DFT results

Crystal  Space group  Functional  Computed electronic band gap [eV]
orthorhombic HgBe2Se3 (mercury beryllium selenide)  Fdd2  hybrid DFT (HSE06)  2.55